Calculated properties

When H₂N₂Th [P2₁/m, #11] is calculated with r2SCAN+rVV10, harmonic, the min. optical phonon freq. at Γ (DFT-r2SCAN, neg. if imag.) is 44 1/cm, the largest vibrational wavenumber at the Brillouin-zone centre (r2SCAN, LO shift omitted) is 3386 1/cm, the lowest cell-doubling phonon frequency (r2SCAN, negative if imaginary) is 41 1/cm, the largest-magnitude imaginary frequency in the r2SCAN phonon spectrum (shown as negative, 0 if none) is 0 1/cm, the ω_max (r2SCAN) is 3386 1/cm and the average phonon frequency ⟨ω⟩ calculated with r2SCAN is 789 1/cm.
We ran r2SCAN, harmonic on Ga₈RhTi₂ [P4/mmm, #123] and found that its min. optical phonon freq. at Γ (DFT-r2SCAN, neg. if imag.) is 70 1/cm, its largest vibrational wavenumber at the Brillouin-zone centre (r2SCAN, LO shift omitted) is 268 1/cm, its lowest cell-doubling phonon frequency (r2SCAN, negative if imaginary) is 33 1/cm, its largest-magnitude imaginary frequency in the r2SCAN phonon spectrum (shown as negative, 0 if none) is 0 1/cm, its ω_max (r2SCAN) is 287 1/cm and its average phonon frequency ⟨ω⟩ calculated with r2SCAN is 154 1/cm.
When plumbous chloride (PbCl₂) [Fm-3m, #225] is calculated with r2SCAN+rVV10, harmonic, the min. optical phonon freq. at Γ (DFT-r2SCAN, neg. if imag.) is 78 1/cm, the largest vibrational wavenumber at the Brillouin-zone centre (r2SCAN, LO shift omitted) is 185 1/cm, the lowest cell-doubling phonon frequency (r2SCAN, negative if imaginary) is 33 1/cm, the largest-magnitude imaginary frequency in the r2SCAN phonon spectrum (shown as negative, 0 if none) is 0 1/cm, the ω_max (r2SCAN) is 215 1/cm and the average phonon frequency ⟨ω⟩ calculated with r2SCAN is 110 1/cm.
When HgLu₂S₄ [P-1, #2] is calculated with r2SCAN+rVV10, harmonic, the min. optical phonon freq. at Γ (DFT-r2SCAN, neg. if imag.) is 44 1/cm, the largest vibrational wavenumber at the Brillouin-zone centre (r2SCAN, LO shift omitted) is 374 1/cm, the lowest cell-doubling phonon frequency (r2SCAN, negative if imaginary) is 16 1/cm, the largest-magnitude imaginary frequency in the r2SCAN phonon spectrum (shown as negative, 0 if none) is 0 1/cm, the ω_max (r2SCAN) is 397 1/cm and the average phonon frequency ⟨ω⟩ calculated with r2SCAN is 180 1/cm.
When zirconium pyroarsenate (ZrAs₂O₇) [C2/c, #15] is calculated with r2SCAN, harmonic, the min. optical phonon freq. at Γ (DFT-r2SCAN, neg. if imag.) is 21 1/cm, the largest vibrational wavenumber at the Brillouin-zone centre (r2SCAN, LO shift omitted) is 986 1/cm, the lowest cell-doubling phonon frequency (r2SCAN, negative if imaginary) is -21 1/cm, the largest-magnitude imaginary frequency in the r2SCAN phonon spectrum (shown as negative, 0 if none) is -21 1/cm and the ω_max (r2SCAN) is 1033 1/cm.
We ran r2SCAN, harmonic on H₆MgSr₂ [P-3m1, #164] and found that its min. optical phonon freq. at Γ (DFT-r2SCAN, neg. if imag.) is -215 1/cm, its largest vibrational wavenumber at the Brillouin-zone centre (r2SCAN, LO shift omitted) is 1322 1/cm, its lowest cell-doubling phonon frequency (r2SCAN, negative if imaginary) is 80 1/cm, its largest-magnitude imaginary frequency in the r2SCAN phonon spectrum (shown as negative, 0 if none) is -215 1/cm and its ω_max (r2SCAN) is 1332 1/cm.